Q: What does r2SCAN+rVV10 give for RbGeAs (space group R3m)?
A: The NN Ge–As separation is 2.55 angstrom and the NN Rb–As separation is 3.41 angstrom.

Task: estimate the r2SCAN result for PdNi6V (space group P4/mmm).
Answer: first-neighbor distance r(Ni–Ni) 2.45 angstrom, NN V–Ni separation 2.46 angstrom and NN Ni–Pd separation 2.54 angstrom

Q: What does r2SCAN+rVV10 give for Sn2MnBiTe5 (space group P21)?
A: The NN Mn–Te separation is 2.68 angstrom, the NN Bi–Te separation is 2.91 angstrom and the NN Sn–Te separation is 2.93 angstrom.

Q: What does r2SCAN+rVV10 give for AlRb3Sb2 (space group Ibam)?
A: The NN Al–Sb separation is 2.76 angstrom and the NN Rb–Sb separation is 3.57 angstrom.

Q: What does r2SCAN give for In2Pd3Zr (space group P4/mmm)?
A: The NN Zr–Pd separation is 2.82 angstrom and the NN Pd–In separation is 2.86 angstrom.

Q: What does r2SCAN give for Ti2Tl2O5 (space group C2/m)?
A: The NN Ti–O separation is 1.75 angstrom and the NN Tl–O separation is 2.67 angstrom.

Q: What does r2SCAN give for Y4CaS6 (space group Cmcm)?
A: The NN Y–S separation is 2.67 angstrom and the NN Ca–S separation is 2.79 angstrom.

Task: estimate the r2SCAN result for Cu2BiYO2S2 (space group P4mm).
Answer: NN Y–O separation 2.26 angstrom, NN Bi–O separation 2.27 angstrom and NN Cu–S separation 2.36 angstrom

Task: estimate the r2SCAN+rVV10 result for Cs2(C6HO4Cl2)2(C6H2O4Cl2)·6H2O (space group P-1).
Answer: NN H–O separation 0.98 angstrom, NN C–O separation 1.23 angstrom, first-neighbor distance r(C–C) 1.37 angstrom, NN C–Cl separation 1.72 angstrom and NN Cs–O separation 3.02 angstrom

Task: estimate the r2SCAN result for Sc2AgAu (space group Fm-3m).
Answer: NN Sc–Ag separation 2.94 angstrom and NN Sc–Au separation 2.94 angstrom

Q: What does r2SCAN give for TaNbFe2 (space group P4/mmm)?
A: The NN Ta–Fe separation is 2.65 angstrom and the NN Nb–Fe separation is 2.67 angstrom.

Task: estimate the r2SCAN result for Yb2Ru3RhSi4 (space group P-4m2).
Answer: NN Ru–Si separation 2.36 angstrom, NN Rh–Si separation 2.37 angstrom and NN Yb–Ru separation 3.16 angstrom

Task: estimate the r2SCAN result for Ga2Ag2Ca (space group I4/mmm).
Answer: first-neighbor distance r(Ga–Ga) 2.47 angstrom, NN Ag–Ga separation 2.62 angstrom and NN Ca–Ga separation 3.34 angstrom

Q: What does r2SCAN give for GaRhMg4 (space group I4/mcm)?
A: The NN Mg–Rh separation is 2.70 angstrom and the NN Rh–Ga separation is 2.72 angstrom.

Task: estimate the r2SCAN result for Pd5La2Sb3 (space group Cmc21).
Answer: NN Pd–Sb separation 2.62 angstrom, NN La–Pd separation 3.06 angstrom and NN La–Sb separation 3.22 angstrom

Task: estimate the r2SCAN result for LaMgCu2Ge2 (space group P-3m1).
Answer: NN Cu–Ge separation 2.47 angstrom, NN Mg–Cu separation 2.72 angstrom and NN La–Ge separation 3.14 angstrom